When Ba1 Cd1 O1 Te1 [P6$_3$mc, No. 186] is calculated with r2SCAN+rVV10, the zz component of the O electric-field-gradient tensor in its principal axis system is 6.92 ×10²¹ V/m², the electric field gradient asymmetry η at the oxygen nucleus is 0.00, the absolute value of eQV_zz/h at the oxygen nucleus is 4.28 MHz, the O NQR frequency ν$_{NQR}$ (highest line) is 1.29 MHz, the zz component of the Te electric-field-gradient tensor in its principal axis system is -6.94 ×10²¹ V/m² and the electric field gradient asymmetry η at the tellurium nucleus is 0.00.

When V10Ge6N [P-31m] is calculated with r²SCAN, the zz component of the Ge electric-field-gradient tensor in its principal axis system is -9.46 ×10²¹ V/m², the electric field gradient asymmetry η at the germanium nucleus is 0.79, the absolute value of eQV_zz/h at the germanium nucleus is 44.8 MHz, the Ge NQR frequency ν$_{NQR}$ (highest line) is 7.08 MHz, the zz component of the N electric-field-gradient tensor in its principal axis system is -0.44 ×10²¹ V/m² and the electric field gradient asymmetry η at the nitrogen nucleus is 0.00.

When Cu1 Ga2 Gd3 Mg3 [P-62m, No. 189] is calculated with r²SCAN, the zz component of the Ga electric-field-gradient tensor in its principal axis system is -5.37 ×10²¹ V/m², the electric field gradient asymmetry η at the gallium nucleus is 0.13, the absolute value of eQV_zz/h at the gallium nucleus is 22.2 MHz and the Ga NQR frequency ν$_{NQR}$ (highest line) is 11.1 MHz.

When TiPt8 [I4/mmm] is calculated with r²SCAN, the zz component of the Ti electric-field-gradient tensor in its principal axis system is -0.47 ×10²¹ V/m², the electric field gradient asymmetry η at the titanium nucleus is 0.00, the absolute value of eQV_zz/h at the titanium nucleus is 2.78 MHz and the Ti NQR frequency ν$_{NQR}$ (highest line) is 0.596 MHz.

We ran r²SCAN on Al2 Au6 Zr1 [P-3m1, No. 164] and found that its zz component of the Zr electric-field-gradient tensor in its principal axis system is -6.12 ×10²¹ V/m², its electric field gradient asymmetry η at the zirconium nucleus is 0.00, its absolute value of eQV_zz/h at the zirconium nucleus is 26.0 MHz, its Zr NQR frequency ν$_{NQR}$ (highest line) is 7.81 MHz, its zz component of the Al electric-field-gradient tensor in its principal axis system is 1.62 ×10²¹ V/m² and its electric field gradient asymmetry η at the aluminum nucleus is 0.00.

We ran r²SCAN on yttrium monoselenide (YSe) [P6$_3$/mmc, No. 194] and found that its zz component of the Y electric-field-gradient tensor in its principal axis system is -1.66 ×10²¹ V/m² and its electric field gradient asymmetry η at the yttrium nucleus is 0.00.

We ran r2SCAN+rVV10 on Ag2 Bi2 La1 [Cmcm, No. 63] and found that its zz component of the La electric-field-gradient tensor in its principal axis system is -0.80 ×10²¹ V/m², its electric field gradient asymmetry η at the lanthanum nucleus is 0.65, its absolute value of eQV_zz/h at the lanthanum nucleus is 4.01 MHz and its La NQR frequency ν$_{NQR}$ (highest line) is 0.820 MHz.

We ran r²SCAN on K4Li2TiGe4O13 [P4nc] and found that its zz component of the K electric-field-gradient tensor in its principal axis system is 1.49 ×10²¹ V/m², its electric field gradient asymmetry η at the potassium nucleus is 0.20, its absolute value of eQV_zz/h at the potassium nucleus is 2.17 MHz, its K NQR frequency ν$_{NQR}$ (highest line) is 1.09 MHz, its zz component of the Li electric-field-gradient tensor in its principal axis system is -0.077 ×10²¹ V/m² and its electric field gradient asymmetry η at the lithium nucleus is 0.94.

When N1 O1 Sn2 Ti6 [C2/m, No. 12] is calculated with r²SCAN, the zz component of the Sn electric-field-gradient tensor in its principal axis system is 7.04 ×10²¹ V/m², the electric field gradient asymmetry η at the tin nucleus is 0.03, the zz component of the O electric-field-gradient tensor in its principal axis system is -2.50 ×10²¹ V/m², the electric field gradient asymmetry η at the oxygen nucleus is 0.41, the absolute value of eQV_zz/h at the oxygen nucleus is 1.55 MHz and the O NQR frequency ν$_{NQR}$ (highest line) is 0.449 MHz.

When YGaSi [Imma] is calculated with r²SCAN, the zz component of the Y electric-field-gradient tensor in its principal axis system is -2.20 ×10²¹ V/m², the electric field gradient asymmetry η at the yttrium nucleus is 0.00, the zz component of the Ga electric-field-gradient tensor in its principal axis system is 1.00 ×10²¹ V/m², the electric field gradient asymmetry η at the gallium nucleus is 0.17, the absolute value of eQV_zz/h at the gallium nucleus is 4.15 MHz and the Ga NQR frequency ν$_{NQR}$ (highest line) is 2.09 MHz.

When Ge2 La1 Mn1 [P2$_1$/m, No. 11] is calculated with r²SCAN, the zz component of the La electric-field-gradient tensor in its principal axis system is 1.61 ×10²¹ V/m², the electric field gradient asymmetry η at the lanthanum nucleus is 0.43, the absolute value of eQV_zz/h at the lanthanum nucleus is 8.04 MHz, the La NQR frequency ν$_{NQR}$ (highest line) is 1.69 MHz, the zz component of the Mn electric-field-gradient tensor in its principal axis system is 1.27 ×10²¹ V/m² and the electric field gradient asymmetry η at the manganese nucleus is 0.64.

We ran r2SCAN+U on Ba2 O6 Pu1 Tc1 [Fm-3m, No. 225] and found that its zz component of the Ba electric-field-gradient tensor in its principal axis system is 0.42 ×10²¹ V/m², its electric field gradient asymmetry η at the barium nucleus is 0.62, its absolute value of eQV_zz/h at the barium nucleus is 2.37 MHz, its Ba NQR frequency ν$_{NQR}$ (highest line) is 1.26 MHz, its zz component of the Tc electric-field-gradient tensor in its principal axis system is -1.27 ×10²¹ V/m² and its electric field gradient asymmetry η at the technetium nucleus is 0.48.

When H24 Li2 N8 Te2 [P-1, No. 2] is calculated with r2SCAN+rVV10, the zz component of the Li electric-field-gradient tensor in its principal axis system is -0.051 ×10²¹ V/m², the electric field gradient asymmetry η at the lithium nucleus is 0.21, the absolute value of eQV_zz/h at the lithium nucleus is 0.049 MHz, the Li NQR frequency ν$_{NQR}$ (highest line) is 0.025 MHz, the zz component of the Te electric-field-gradient tensor in its principal axis system is 85.4 ×10²¹ V/m² and the electric field gradient asymmetry η at the tellurium nucleus is 0.04.

When Ni2 Pd1 Zr2 [P4/mbm, No. 127] is calculated with r²SCAN, the zz component of the Zr electric-field-gradient tensor in its principal axis system is -2.31 ×10²¹ V/m², the electric field gradient asymmetry η at the zirconium nucleus is 0.71, the absolute value of eQV_zz/h at the zirconium nucleus is 9.83 MHz, the Zr NQR frequency ν$_{NQR}$ (highest line) is 2.73 MHz, the zz component of the Ni electric-field-gradient tensor in its principal axis system is 7.83 ×10²¹ V/m² and the electric field gradient asymmetry η at the nickel nucleus is 0.16.

When Ga3 Pt1 Sr2 [P-6m2, No. 187] is calculated with r²SCAN, the zz component of the Sr electric-field-gradient tensor in its principal axis system is -3.32 ×10²¹ V/m², the electric field gradient asymmetry η at the strontium nucleus is 0.00, the absolute value of eQV_zz/h at the strontium nucleus is 24.5 MHz and the Sr NQR frequency ν$_{NQR}$ (highest line) is 4.08 MHz.

We ran r²SCAN on Al2 Au1 Ba1 Ge1 [I4mm, No. 107] and found that its zz component of the Ba electric-field-gradient tensor in its principal axis system is 5.70 ×10²¹ V/m², its electric field gradient asymmetry η at the barium nucleus is 0.00, its absolute value of eQV_zz/h at the barium nucleus is 32.5 MHz, its Ba NQR frequency ν$_{NQR}$ (highest line) is 16.3 MHz, its zz component of the Al electric-field-gradient tensor in its principal axis system is 2.20 ×10²¹ V/m² and its electric field gradient asymmetry η at the aluminum nucleus is 0.32.